Simulation summary

Pb2La4I3 [P-3m1] by linear response in PBEsol → electron-phonon coupling λ 0.25
Pb2La4Cl3 (lead lanthanum chloride) [P-3m1] by linear response in r2SCAN → electron-phonon coupling λ 0.44
HoCoGe3 (holmium cobalt germanide) [I4mm] by linear response in r2SCAN → electron-phonon coupling λ 0.31
Sc3Be2Si4 (scandium beryllium silicide) [C2/m] by linear response in r2SCAN → electron-phonon coupling λ 0.23
PaAs2 [P4/nmm] by linear response in r2SCAN → electron-phonon coupling λ 0.31
CoNiSi4 (cobalt nickel silicide) [P4/mmm] by linear response in r2SCAN → electron-phonon coupling λ 0.22
Zr3GeN [Cmcm] by linear response in r2SCAN → electron-phonon coupling λ 0.367
TiNbB (titanium niobium boride) [Cmcm] by linear response in PBEsol → electron-phonon coupling λ 0.63
In2S [R-3m] by linear response in r2SCAN → electron-phonon coupling λ 0.96
Mg2Cu [Fddd] by linear response in r2SCAN → electron-phonon coupling λ 0.19
Zr4AlGe (zirconium aluminum germanide) [I422] by linear response in PBEsol → electron-phonon coupling λ 0.38
Er3Ni2Ga4 intermetallic [P-6] by linear response in r2SCAN → electron-phonon coupling λ 0.40